Computed values

Fr5Br4I [Immm] was studied in DFT (PBEsol), where its formation energy per atom equals -1.77 eV per atom.